Simulation summary

* tetragonal mercury magnesium sulfide (HgMg3S4) (P-4m2, #115): PBEsol (remark: without LO-TO splitting) top optical phonon 383 cm⁻¹